According to DFT-LDA, VTiNbS6 (space group Cm) (remark: doubtful: the smearing may have much effect on the result) has a density of states within about 0.2 eV of the Fermi level of 0.866 states/eV per atom, a spin polarisation near the Fermi level of 1.58 % and a largest spin moment on one atom of 0.334 μB.
According to DFT-LDA, CdY (space group Pm-3m) has a density of states within about 0.2 eV of the Fermi level of 1.189 states/eV per atom and a mean Fermi velocity of 2.912 10⁵ m/s.
At the r²SCAN level, β-Cr2N (space group P-31m) (-2.4% uniaxial strain along [0001]) shows a density of states within about 0.2 eV of the Fermi level of 0.952 states/eV per atom, an energy relative to the unstrained cell of 3.838 meV/atom and a uniaxial stress, positive in tension of -5.992 GPa.
According to GGA-PBEsol, Ti2RuSi2 (space group P4/mbm) (-2.4% uniaxial strain along [100], other dimensions held) has a density of states within about 0.2 eV of the Fermi level of 0.604 states/eV per atom, an energy relative to the unstrained cell of 9.457 meV/atom and a uniaxial stress, positive in tension of -8.725 GPa.
At the r²SCAN level, Zr6GaSi (space group P-6m2) (on the lattice of Ti6GaSi) shows a density of states within about 0.2 eV of the Fermi level of 0.500 states/eV per atom.
According to HSE12, Hf2ZrN2 (space group R3m) (at 10 GPa) has a density of states within about 0.2 eV of the Fermi level of 0.189 states/eV per atom.
According to r2SCAN+rVV10, Ru4Pd4Ni (space group I4/mmm) (+3% uniaxial strain along [001], other dimensions held) has a density of states within about 0.2 eV of the Fermi level of 1.497 states/eV per atom.
At the r2SCAN+D3(BJ) level, 3R-TaSe2 shows a density of states within about 0.2 eV of the Fermi level of 0.764 states/eV per atom and a mean Fermi velocity of 2.741 10⁵ m/s.
According to HSE06+D3(BJ), V2Se (space group P4/nmm) (+2.4% uniaxial strain along [001]) has a density of states within about 0.2 eV of the Fermi level of 0.473 states/eV per atom.
According to DFT-LDA, Fe5Pt4Mn (space group P4/mmm) has a density of states within about 0.2 eV of the Fermi level of 0.841 states/eV per atom, a spin polarisation near the Fermi level of -8.44 % and a largest spin moment on one atom of 3.102 μB.
At the vdW-DF2 level, CaIr2Ga2 (space group P4/mbm) shows a density of states within about 0.2 eV of the Fermi level of 0.288 states/eV per atom.
According to r²SCAN, CoPt3Ni4 (space group C2/m) has a density of states within about 0.2 eV of the Fermi level of 0.772 states/eV per atom, a spin polarisation near the Fermi level of -61.06 % and a largest spin moment on one atom of 2.075 μB.